Cu2HgSiS2Se2 (space group C2), vanadium substituting for silicon, 1 in 4 / r2SCAN+D3(BJ)-ATM / calculated energy gap between occupied and unoccupied states: 0.049 eV
WVO4 (space group Pbcn) / MS1 (remark: not the ground state) / density of electronic states g(E) within roughly 0.4 eV on either side of the Fermi level: 0.378 states/eV per atom / spin polarization around the Fermi energy: 44.51 % / largest on-site spin moment: 2.103 μ_B
Mg2Co3Ga (space group R-3m), neutral Ga-on-Co antisite, 24-atom cell, from the pure elements / DFT-r2SCAN / energy of formation: -0.20 eV
Sc5Ru4Rh (space group P4/mmm) / HISS / calculated energy gap: 0.00 eV
Fe3PdNi6 (space group P21/m) / EAM (force field) / bulk modulus: 138 GPa
SrMo2Si2C (space group P4/mmm), N_C defect, 1 in 4 / DFT-HSE06 / substitution energy E_sub: -0.93 eV
Al3GaGe2O10 (space group Cm) / MACE-MPA-0+D3(BJ) (machine-learned potential) / transverse sound velocity v_t of the polycrystalline aggregate: 4.470 km/s / elastic-constant Debye temperature T_D: 684.1 K
Ba2Ag2S2Se (space group P-1) / DFT-HSE06 / calculated largest E_g near the Fermi energy: 1.956 eV / calculated energy gap between occupied and unoccupied states: 1.956 eV
NaLi2Sc6Nb3N12 (space group Fmm2) / r2SCAN+D3(BJ) (remark: doubtful) / direction-averaged optical dielectric constant: 8.946 / isotropically averaged refractive index n(λ → ∞): 2.991
TiIr7 (space group Fm-3m) / DFT-r2SCAN / density of electronic states g(E) within roughly 0.4 eV on either side of the Fermi level: 0.708 states/eV per atom
TaSnSSe3 (space group P3m1), Sn_S^× defect, 24-atom cell, from the pure elements / rev-vdW-DF2 / energy of formation: 2.14 eV
MoRh3Zn2 (space group P4/mmm), (101) surface, 10.9 Å film / DFT-HSE06 / calculated energy gap: 0.00 eV